| Crystal | Space group | Method | Result |
|---|---|---|---|
| orthorhombic InMoO$_4$ | Cmmm, No. 65 | r2SCAN | calculated density 6.31 g/cc; signed distance to the hull of all other phases (positive above) 28 meV atom⁻¹ |
| quadruple perovskite TmCu3Fe4O12 | Im-3 | r2SCAN | calculated density 6.72 g/cc; signed distance to the hull of all other phases (positive above) 21 meV atom⁻¹; DOS at the Fermi level 0.18 per eV per atom |